DFT (LDA) gives rutile TiO2 with 2 La for Ti and 1 Mo for Ti in 8 formula units (lowest arrangement found, stress-free, space group P1, the ideal rutile cell's axes a ≤ b, single domain at 0 K and fixed strain) (remark: the same calculation in r2SCAN+rVV10 missed its lab check; the rutile cell is partly reconstructed; the cell is polar, so this may be a frozen ferroelectric's response; undoped rutile TiO2 comes out much too soft) a lowest principal static permittivity of 15.3, a middle principal static permittivity of 22.8 and a highest principal static permittivity of 53.0. DFT (LDA) gives anatase TiO2:Y (2 Y replacing Ti, 1 O vacancy, 12-formula-unit cell) (lowest arrangement found, stress-free, space group P1, the ideal anatase cell's axes a ≤ b, single domain at 0 K and fixed strain) (remark: the same calculation in r2SCAN+rVV10 missed its lab check; the cell is polar, so this may be a frozen ferroelectric's response) a lowest principal static permittivity of 20.9, a middle principal static permittivity of 35.5 and a highest principal static permittivity of 45.6. DFT-PBEsol gives a superlattice of alternating (111) layers of perovskite SrTiO3 and SrSnO3 (2 and 2 cation planes in turn, stress-free, space group Pc, pseudocubic axes a ≤ b ≤ c, single domain at 0 K and fixed strain) (remark: the same calculation in r2SCAN+rVV10 missed its lab check; omits the quantum motion that keeps real SrTiO3 non-polar) a lowest principal static permittivity of 36.0, a middle principal static permittivity of 67.4 and a highest principal static permittivity of 89.1. r²SCAN+rVV10 with PBEsol's Born charges and ε∞ gives NaTaO3 in its perovskite form (stress-free, space group Pnma, pseudocubic axes a ≤ b ≤ c, single domain at 0 K and fixed strain) (remark: this method missed its lab check; the soft mode is very sensitive to the pseudopotentials) a lowest principal static permittivity of 113, a middle principal static permittivity of 125 and a highest principal static permittivity of 144. DFT-PBEsol gives anatase TiO2 with 4 Al for Ti and 2 O vacancies in 12 formula units (one quasi-random cell, stress-free, space group P1, the ideal anatase cell's axes a ≤ b, single domain at 0 K and fixed strain) (remark: the same calculation in r2SCAN+rVV10 missed its lab check) a lowest principal static permittivity of 13.7, a middle principal static permittivity of 15.5 and a highest principal static permittivity of 18.8. r²SCAN+rVV10 with PBEsol's Born charges and ε∞ predicts that SrTiO3 (perovskite, 4 f.u. cell, 1 Hf in place of Ti) ((001) film at +1% biaxial strain, space group P1, pseudocubic axes a ≤ b, single domain at 0 K and fixed strain) (remark: this method missed its lab check; for one orientation of the dopants; the cell is polar, so this may be a frozen ferroelectric's response; omits the quantum motion that keeps real SrTiO3 non-polar) has a lowest principal static permittivity of 54.1, a middle principal static permittivity of 60.2 and a highest principal static permittivity of 76.6. DFT-PBEsol gives rutile TiO2 with 1 Ti replaced by Sr and 2 interstitial hydrogen in a supercell of 16 formula units (lowest arrangement found, stress-free, space group P1, the ideal rutile cell's axes a ≤ b, single domain at 0 K and fixed strain) (remark: the same calculation in r2SCAN+rVV10 missed its lab check; the rutile cell can't hold a distortion that may lower it; undoped rutile TiO2 comes out much too soft) a lowest principal static permittivity of 98.2, a middle principal static permittivity of 120 and a highest principal static permittivity of 190. r²SCAN+rVV10 with PBEsol's Born charges and ε∞ predicts that a (101) superlattice of rutile TiO2 and SiO2 (2 and 1 cation planes in turn, stress-free, space group P21/c, the ideal rutile cell's axes, single domain at 0 K and fixed strain) (remark: this method missed its lab check; undoped rutile TiO2 comes out much too soft) has a lowest principal static permittivity of 33.5, a middle principal static permittivity of 39.7 and a highest principal static permittivity of 49.6. r²SCAN+rVV10 with PBEsol's Born charges and ε∞ predicts that rutile TiO2 with 4 Zr for Ti in 8 formula units (one quasi-random cell, stress-free, space group Cm, the ideal rutile cell's axes a ≤ b, single domain at 0 K and fixed strain) (remark: this method missed its lab check; the cell is polar, so this may be a frozen ferroelectric's response; its symmetry isn't settled; undoped rutile TiO2 comes out much too soft) has a lowest principal static permittivity of 44.4, a middle principal static permittivity of 133 and a lower bound on the highest principal static permittivity of 920. DFT (LDA) predicts that SrTiO3 in its perovskite form ((110) film clamped to the lattice of SrVO3, space group Imma, pseudocubic axes a ≤ b, single domain at 0 K and fixed strain) (remark: the same calculation in r2SCAN+rVV10 missed its lab check; functionals disagree over twofold along one direction; functionals disagree on whether it's polar; omits the quantum motion that keeps real SrTiO3 non-polar) has a lowest principal static permittivity of 101, a middle principal static permittivity of 420 and a highest principal static permittivity of 434. DFT (LDA) gives Sc-doped rutile TiO2 with 2 Sc replacing Ti and 1 O vacancy per 8 formula units (lowest arrangement found, (110) film at 0% biaxial strain, space group Imm2, the ideal rutile cell's axes a ≤ b, single domain at 0 K and fixed strain) (remark: the same calculation in r2SCAN+rVV10 missed its lab check; for one orientation of the dopants; undoped rutile TiO2 comes out much too soft) a lowest principal static permittivity of 20.9, a middle principal static permittivity of 39.0 and a highest principal static permittivity of 53.0. DFT-PBEsol predicts that TiO2 (anatase, 8 f.u.) with Ti partially replaced by 2 Sc and 2 Sb (lowest arrangement found, stress-free, space group P2221, the ideal anatase cell's axes a ≤ b, single domain at 0 K and fixed strain) (remark: the same calculation in r2SCAN+rVV10 missed its lab check) has a lowest principal static permittivity of 18.2, a middle principal static permittivity of 20.1 and a highest principal static permittivity of 21.5. DFT (LDA) predicts that rutile-phase TiO2 containing 1 Sb in place of Ti and 1 N in place of O per 8 formula units (lowest arrangement found, stress-free, space group Imm2, the ideal rutile cell's axes a ≤ b, single domain at 0 K and fixed strain) (remark: the same calculation in r2SCAN+rVV10 missed its lab check; functionals disagree on how polar it is; undoped rutile TiO2 comes out much too soft) has a lowest principal static permittivity of 88.0, a middle principal static permittivity of 165 and a highest principal static permittivity of 167. r²SCAN+rVV10 with PBEsol's Born charges and ε∞ gives perovskite SrTiO3:La,Ga (2 La_Sr + 2 Ga_Ti per 8 f.u.) (one quasi-random cell, stress-free, space group Amm2, pseudocubic axes a ≤ b ≤ c, single domain at 0 K and fixed strain) (remark: this method missed its lab check; a very soft mode makes the permittivity uncertain along one axis; functionals disagree over twofold along one direction; functionals disagree on whether it's polar; the cell is polar, so this may be a frozen ferroelectric's response; its symmetry isn't settled; omits the quantum motion that keeps real SrTiO3 non-polar) a lowest principal static permittivity of 134, a middle principal static permittivity of 217 and a highest principal static permittivity of 3170. DFT (LDA) gives yttrium-doped TiO2 anatase with interstitial hydrogen (1 Y in place of Ti and 1 H_int in 8 formula units) (lowest arrangement found, stress-free, space group P1, the ideal anatase cell's axes a ≤ b, single domain at 0 K and fixed strain) (remark: the same calculation in r2SCAN+rVV10 missed its lab check; functionals disagree over twofold along one direction; the cell is polar, so this may be a frozen ferroelectric's response) a lowest principal static permittivity of 23.0, a middle principal static permittivity of 34.2 and a highest principal static permittivity of 44.1. r²SCAN+rVV10 with PBEsol's Born charges and ε∞ gives anatase TiO2 with 1 Dy for Ti and 1 Ta for Ti in 8 formula units (lowest arrangement found, stress-free, space group P1, the ideal anatase cell's axes a ≤ b, single domain at 0 K and fixed strain) (remark: this method missed its lab check; functionals disagree on whether it's polar; the cell is polar, so this may be a frozen ferroelectric's response) a lowest principal static permittivity of 21.6, a middle principal static permittivity of 53.1 and a highest principal static permittivity of 61.1. r²SCAN+rVV10 with PBEsol's Born charges and ε∞ predicts that rutile TiO2 with 2 In for Ti and 2 interstitial H in 8 formula units (lowest arrangement found, stress-free, space group Ima2, the ideal rutile cell's axes a ≤ b, single domain at 0 K and fixed strain) (remark: this method missed its lab check; undoped rutile TiO2 comes out much too soft) has a lowest principal static permittivity of 22.8, a middle principal static permittivity of 42.1 and a highest principal static permittivity of 60.3. r²SCAN+rVV10 with PBEsol's Born charges and ε∞ gives LaLuO3 in its perovskite form ((001) film at -1% biaxial strain, space group P21/m, pseudocubic axes a ≤ b, single domain at 0 K and fixed strain) (remark: not checked against measurements) a lowest principal static permittivity of 24.5, a middle principal static permittivity of 29.4 and a highest principal static permittivity of 30.9. DFT-PBEsol gives SrTiO3 in its perovskite form ((111) film at 0% biaxial strain, space group Cc, pseudocubic axes a ≤ b ≤ c, single domain at 0 K and fixed strain) (remark: the same calculation in r2SCAN+rVV10 missed its lab check; functionals disagree over twofold along one direction; functionals disagree on whether it's polar; the cell is polar, so this may be a frozen ferroelectric's response; its symmetry isn't settled; omits the quantum motion that keeps real SrTiO3 non-polar) a lowest principal static permittivity of 161, a middle principal static permittivity of 351 and a highest principal static permittivity of 396. DFT-PBEsol predicts that perovskite BaZrO3 ((001) film at 0% biaxial strain, space group C2/m, pseudocubic axes a ≤ b, single domain at 0 K and fixed strain) (remark: not checked against measurements; its symmetry isn't settled) has a lowest principal static permittivity of 51.5, a middle principal static permittivity of 59.3 and a highest principal static permittivity of 59.8. DFT-PBEsol predicts that (Al, Sb) co-doped rutile TiO2 with 2 Al and 2 Sb on Ti sites in 8 formula units (lowest arrangement found, stress-free, space group Cmmm, the ideal rutile cell's axes a ≤ b, single domain at 0 K and fixed strain) (remark: the same calculation in r2SCAN+rVV10 missed its lab check; undoped rutile TiO2 comes out much too soft) has a lowest principal static permittivity of 19.5, a middle principal static permittivity of 30.1 and a highest principal static permittivity of 94.7. r²SCAN+rVV10 with PBEsol's Born charges and ε∞ gives rutile TiO2 with 2 Al for Ti and 1 O vacancy in 16 formula units (lowest arrangement found, (110) film strained 50% of the way to the lattice of RuO2, space group Cm, the ideal rutile cell's axes a ≤ b, single domain at 0 K and fixed strain) (remark: this method missed its lab check; the rutile cell can't hold a distortion that may lower it; for one orientation of the dopants; the cell is polar, so this may be a frozen ferroelectric's response; undoped rutile TiO2 comes out much too soft) a lowest principal static permittivity of 64.9, a middle principal static permittivity of 88.4 and a highest principal static permittivity of 128. r²SCAN+rVV10 with PBEsol's Born charges and ε∞ gives perovskite SrTiO3 with 1 Na for Sr and 1 F for O in 4 formula units (lowest arrangement found, stress-free, space group Cm, pseudocubic axes a ≤ b ≤ c, single domain at 0 K and fixed strain) (remark: this method missed its lab check; functionals disagree over twofold along one direction; the cell is polar, so this may be a frozen ferroelectric's response; omits the quantum motion that keeps real SrTiO3 non-polar) a lowest principal static permittivity of 53.0, a middle principal static permittivity of 79.9 and a highest principal static permittivity of 190. DFT-PBEsol predicts that rocksalt MgO with 2 Mg replaced by Ba in a supercell of 16 formula units (one quasi-random cell, stress-free, space group Fmm2, pseudocubic axes a ≤ b ≤ c, single domain at 0 K and fixed strain) (remark: the same calculation in r2SCAN+rVV10 missed its lab check; the rock-salt cell is partly reconstructed; r2SCAN+rVV10 misses the rise in permittivity seen in real (Be,Mg)O films) has a lowest principal static permittivity of 10.6, a middle principal static permittivity of 12.1 and a highest principal static permittivity of 14.6. r²SCAN+rVV10 with PBEsol's Born charges and ε∞ predicts that perovskite SrTiO3:Y,Al (3 Y_Sr + 3 Al_Ti per 8 f.u.) (one quasi-random cell, stress-free, space group P1, pseudocubic axes a ≤ b ≤ c, single domain at 0 K and fixed strain) (remark: this method missed its lab check; the cell is polar, so this may be a frozen ferroelectric's response; omits the quantum motion that keeps real SrTiO3 non-polar) has a lowest principal static permittivity of 41.1, a middle principal static permittivity of 72.6 and a highest principal static permittivity of 99.3. DFT-PBEsol predicts that rutile-phase TiO2 containing 2 In in place of Ti and 2 F in place of O per 8 formula units (lowest arrangement found, stress-free, space group Amm2, the ideal rutile cell's axes a ≤ b, single domain at 0 K and fixed strain) (remark: the same calculation in r2SCAN+rVV10 missed its lab check; undoped rutile TiO2 comes out much too soft) has a lowest principal static permittivity of 20.0, a middle principal static permittivity of 40.8 and a highest principal static permittivity of 106. DFT (LDA) gives SrZrO3 in its perovskite form ((001) film at -2% biaxial strain, space group P21/m, pseudocubic axes a ≤ b, single domain at 0 K and fixed strain) (remark: not checked against measurements) a lowest principal static permittivity of 24.7, a middle principal static permittivity of 30.2 and a highest principal static permittivity of 39.6. DFT (LDA) predicts that SrTiO3 (perovskite, 8 f.u. cell, 3 Ca in place of Sr) (one quasi-random cell, stress-free, space group Pm, pseudocubic axes a ≤ b ≤ c, single domain at 0 K and fixed strain) (remark: the same calculation in r2SCAN+rVV10 missed its lab check; the perovskite cell's tilts and polarity may come from its cation order; the cell is polar, so this may be a frozen ferroelectric's response; omits the quantum motion that keeps real SrTiO3 non-polar) has a lowest principal static permittivity of 128, a middle principal static permittivity of 181 and a highest principal static permittivity of 273. DFT-PBEsol gives rocksalt MgO with 4 Mg replaced by Be in a supercell of 16 formula units (one quasi-random cell, (001) film at -2% biaxial strain, space group P1, pseudocubic axes a ≤ b, single domain at 0 K and fixed strain) (remark: the same calculation in r2SCAN+rVV10 missed its lab check; r2SCAN+rVV10 misses the rise in permittivity seen in real (Be,Mg)O films) a lowest principal static permittivity of 8.27, a middle principal static permittivity of 9.79 and a highest principal static permittivity of 13.7. DFT-PBEsol predicts that SrTiO3 (perovskite, 4 f.u. cell, 1 Zr in place of Ti) ((001) film at +2% biaxial strain, space group P1, pseudocubic axes a ≤ b, single domain at 0 K and fixed strain) (remark: the same calculation in r2SCAN+rVV10 missed its lab check; for one orientation of the dopants; the cell is polar, so this may be a frozen ferroelectric's response; omits the quantum motion that keeps real SrTiO3 non-polar) has a lowest principal static permittivity of 51.1, a middle principal static permittivity of 65.8 and a highest principal static permittivity of 69.5. r²SCAN+rVV10 with PBEsol's Born charges and ε∞ predicts that a (001) superlattice of anatase TiO2 and ZrO2 (3 and 1 cation planes in turn, stress-free, space group C2, the ideal anatase cell's axes a ≤ b, single domain at 0 K and fixed strain) (remark: this method missed its lab check; the cell is polar, so this may be a frozen ferroelectric's response; its symmetry isn't settled) has a lowest principal static permittivity of 21.2, a middle principal static permittivity of 55.1 and a highest principal static permittivity of 63.6. DFT-PBEsol gives perovskite SrHfO3:Y,F (1 Y_Hf + 1 F_O per 8 f.u.) (lowest arrangement found, stress-free, space group P1, pseudocubic axes a ≤ b ≤ c, single domain at 0 K and fixed strain) (remark: the same calculation in r2SCAN+rVV10 missed its lab check) a lowest principal static permittivity of 25.9, a middle principal static permittivity of 27.4 and a highest principal static permittivity of 33.6.